First-principles data

compound	symmetry	system	functional	remark	isotropic component of the tin-119 hyperfine tensor [MHz]	¹¹⁹Sn dipolar hyperfine coupling T (A∥ = a_iso + 2T) [MHz]
rutile tin(IV) oxide	#136	complex of a Zn-for-Sn substitution and a Zn-for-Sn substitution (Zn_Sn–Zn_Sn), charge -3, spin 1/2, about Cs symmetry, nucleus: Sn with 6 O at 2.01 to 2.10 Å, 3.69 Å from the atom with the most spin	PBEsol on HSE06 geometries	a mean over unlike nuclei or directions; another electronic state than HSE06's; the isotropic part lacks core polarization	29.4	-0.65